Calculations on Sc3RhCu2 [P-3m1] with r²SCAN yield a bare Drude plasma energy of 4.64 eV, an unscreened plasma energy (minimum over polarisation directions) of 4.43 eV, a lowest plasmon energy ħω_pl of 12.92 eV, a plasmonic quality factor −ε_1/ε_2 at 633 nm of 0.36, a solar absorptivity of the opaque material of 40 % and a visible light transmittance of a 10 nm film of 48 %.
Calculations on intermetallic YAu2Bi [Fm-3m] with r²SCAN yield a bare Drude plasma energy of 4.97 eV, a lowest plasmon energy ħω_pl of 12.02 eV, a plasmonic quality factor −ε_1/ε_2 at 633 nm of 0.39, a solar absorptivity of the opaque material of 31 %, a visible light transmittance of a 10 nm film of 19 % and a mean imaginary part of the interband dielectric function from 800 to 2500 nm of 53.
Calculations on Zr5Si2Te2 [Cmce] with r²SCAN yield a bare Drude plasma energy of 1.39 eV, an unscreened plasma energy (minimum over polarisation directions) of 1.20 eV, a lowest plasmon energy ħω_pl of 17.88 eV, a plasmonic quality factor −ε_1/ε_2 at 633 nm of 0.01, a solar absorptivity of the opaque material of 46 % and a visible light transmittance of a 10 nm film of 33 %.
With r²SCAN, we obtain for intermetallic La5YAl6 [Immm] a bare Drude plasma energy of 2.87 eV, an unscreened plasma energy (minimum over polarisation directions) of 2.67 eV, a lowest plasmon energy ħω_pl of 12.21 eV, a plasmonic quality factor −ε_1/ε_2 at 633 nm of 0.21, a solar absorptivity of the opaque material of 38 % and a visible light transmittance of a 10 nm film of 18 %.
With r²SCAN, we obtain for calcium platinum silicide (Ca2Pt6Si3) [P-62m] a bare Drude plasma energy of 3.40 eV, an unscreened plasma energy (minimum over polarisation directions) of 2.90 eV, a lowest plasmon energy ħω_pl of 13.09 eV, a plasmonic quality factor −ε_1/ε_2 at 633 nm of 0.05, a solar absorptivity of the opaque material of 44 % and a visible light transmittance of a 10 nm film of 27 %.
Calculations on niobium rhodium selenide (Nb2RhSe6) [C2/m] with r2SCAN+rVV10 yield a bare Drude plasma energy of 2.37 eV, an unscreened plasma energy (minimum over polarisation directions) of 0.63 eV, a lowest plasmon energy ħω_pl of 7.75 eV, a solar absorptivity of the opaque material of 61 %, a visible light transmittance of a 10 nm film of 39 % and a width of the hyperbolic region of 0.19 eV.
With r²SCAN, we obtain for HfTiCSe [P-6m2] a bare Drude plasma energy of 2.71 eV, an unscreened plasma energy (minimum over polarisation directions) of 2.20 eV, a lowest plasmon energy ħω_pl of 8.76 eV, a solar absorptivity of the opaque material of 49 %, a visible light transmittance of a 10 nm film of 42 % and a width of the hyperbolic region of 0.00 eV.
Calculations on intermetallic TiTaZn4 [F-43m] with r²SCAN yield a bare Drude plasma energy of 2.52 eV, a lowest plasmon energy ħω_pl of 15.62 eV, a plasmonic quality factor −ε_1/ε_2 at 633 nm of 0.03, a solar absorptivity of the opaque material of 42 %, a visible light transmittance of a 10 nm film of 25 % and a mean imaginary part of the interband dielectric function from 800 to 2500 nm of 44.